Computed values

Co3Pb [Cmcm]
functional: PBEsol
enthalpy of formation: 0.40 eV atom⁻¹

C3LuN6Y [R3], lattice fixed to that of LuScC3N6
functional: r²SCAN
optical transition energy (median): 7.270 eV